Crystal	Space group	Theory	Hole effective mass (harmonic mean over directions) [m_e]
Sr2AlO3H	I4mm	MN12-L	1.275